First-principles data

Compound; Space group; Case; Method; Remark; Result; expt.
ordered In1.5Al0.5BN3; P31m, no. 157; -; TPSS; doubtful: the cell and its end members may not have kept one structure; mixing enthalpy with respect to P3m1 InAlN2 and P3m1 InBN2 -3.737 meV per atom; -
ordered Ga0.5Al0.5Sb0.25As0.75; Amm2, no. 38; neutral arsenic-on-antimony antisite (As_{Sb}), 48-atom cell, chemical potentials of the pure elements; r²SCAN; -; energy of formation -0.86 eV; -
Al3As2Sb; Imm2, no. 44; (100) slab, film 8.3 angstroms in thickness; PBE; -; ionization potential (IP) 5.04 eV; -
TiSi5C6; P3m1, no. 156; indium substituting for titanium (In_{Ti}), 1 in every 4 substituted; PBE; -; "theoretical largest E_g near the Fermi energy 1.133 eV; theoretical E_LUMO − E_HOMO 0.000 eV"; -
TiIrSi; Pnma, no. 62; neutral silicon-on-iridium antisite (Si_{Ir}), 24-atom cell, chemical potentials of the pure elements; PET-OMat-S (machine-learned potential); -; energy of formation 1.89 eV; -
ordered In0.5Ga0.5AlO3; R32, no. 155; -; AM05; -; electron effective mass m* 0.27 m_0; -
BeCd2SSe2; Imm2, no. 44; (010) slab, film 12.3 angstroms in thickness; PBEsol; -; conduction band minimum below the vacuum level 4.14 eV; -
CdHg2SeTe2; P3m1; As substituting for Se, 1 in 4; r²SCAN; -; "a-axis length 4.518 Å; c-axis length 11.19 Å; doped-site bond distance d_avg, averaged over the 4 nearest neighbours 2.595 Å; relative change in mean atomic volume -0.938 %"; -
Au2AgSn; Fm-3m, no. 225; -; PET-OMat-S (machine-learned potential); -; atomic volume 19.8 Å³ per atom; -
TiNbSi4; F222; -; PET-OMAD-S (machine-learned potential); -; atomic volume 14.1 Å³ per atom; -
1T-Sc2CCl2; P-3m1; -; LDA (VWN); -; theoretical direct gap E_g,dir 1.017 eV; -
iron aluminate spinel; -; neutral vacancy on the oxygen sublattice (V_{O}), 28-atom cell, chemical potentials of the pure elements; PBEsol; -; energy of formation 5.92 eV; -
Mg2ZnPd; Fm-3m, no. 225; (110) slab, film 6.9 angstroms in thickness; rev-vdW-DF2; doubtful: it includes the strain energy of another functional's geometry; surface energy σ 1.01 J/m2; -
ordered PtSeTe0.25S0.75; P3m1, no. 156; -; PBE+D3(BJ); -; atomic volume 19.5 Å³ per atom; -
platinum diantimonide (PtSb2); P-3m1, no. 164; (11-20) slab, film 3.9 angstroms in thickness; PET-MAD-S 1.6 (machine-learned potential); -; surface energy σ 0.68 J/m2; -
Nb2Cr2CN; P4mm, no. 99; -; optB88-vdW; -; density of states N(E) averaged over approximately E_F ± 0.2 eV 0.417 states/eV per atom; -
KEuAu2Al2; Cm, no. 8; (010) slab, film 7.3 angstroms in thickness; PBE; -; "average distance from each atom to its closest neighbor 2.802 Å; z_max − z_min of the slab's atomic positions 6.603 Å; shortest interatomic distance 2.541 Å"; -
AlTaN2O; Cc, no. 9; (010) slab, film 12.2 angstroms in thickness; vdW-DF-cx; doubtful: it includes the strain energy of another functional's geometry; surface energy σ 1.78 J/m2; -
MnP-type nickel monosilicide; Pnma, no. 62; (001) slab, film 8.4 angstroms in thickness; WC; -; workfunction 4.34 eV; NiSi (Pnma): work function 4.82 eV
NbMo2; P-3m1, no. 164; (10-10) slab, film 3.9 angstroms in thickness; r²SCAN; -; surface energy σ 3.00 J/m2; -
ordered In0.5Al0.5P0.5As0.5; Pmm2, no. 25; neutral arsenic-on-phosphorus antisite (As_{P}), periodic cell with 32 atoms; PW91; -; "theoretical largest E_g near the Fermi energy 1.016 eV; theoretical E_LUMO − E_HOMO 1.016 eV"; -
L11 PtCu; -; (10-10) slab, film 4.7 angstroms in thickness; PBE; -; "average distance from each atom to its closest neighbor 2.562 Å; z_max − z_min of the slab's atomic positions 3.762 Å; shortest interatomic distance 2.508 Å"; -
zinc silicon nitride (ZnSiN2); R3m, no. 160; neutral vacancy on the nitrogen sublattice (V_{N}) (next to 1 Si), 28-atom cell, chemical potentials of the pure elements; PBE; doubtful: it includes the strain energy of another functional's geometry; energy of formation 1.75 eV; -
ordered Sn0.5Si0.25Ge0.25O2; Immm, no. 71; -; MACE-MPA-0 (machine-learned potential); -; formation enthalpy -1.97 eV per atom; -
MoGeSi; I4mm, no. 107; (110) slab, film 11.6 angstroms in thickness; optB88-vdW; -; density of states N(E) averaged over approximately E_F ± 0.2 eV 0.556 states/eV per atom; -
NbCrP; Pnma, no. 62; (001) slab, film 3.7 angstroms in thickness; r²SCAN; -; workfunction 4.05 eV; -
BaZnAsF; P4/nmm, no. 129; (100) slab, film 8.4 angstroms in thickness; HSE06@PBE; -; theoretical direct gap E_g,dir 1.699 eV; -
Al2CS; R3m, no. 160; (11-20) slab, film 5.2 angstroms in thickness; PBEsol; -; ionization potential (IP) 4.46 eV; -
Bi2OS2; P4/nmm; sheet, 1 layer; PBE+D3; -; ionization potential (IP) 5.18 eV; -
InScS3; P63/mmc, no. 194; (10-10) slab, film 10.8 angstroms in thickness; PBE; -; ionization potential (IP) 5.76 eV; -
LiNiP2O7; C2; -; WC; -; "density of states N(E) averaged over approximately E_F ± 0.4 eV 0.347 states/eV per atom; spin polarisation in the vicinity of the Fermi level -3.15 %; maximum local spin moment 0.945 Bohr magnetons"; -
SnSi5C6; P3m1, no. 156; phosphorus substituting for carbon (P_{C}) (site 6 of 6), x_P = 16.7%; WC; -; theoretical E_LUMO − E_HOMO 0.000 eV; -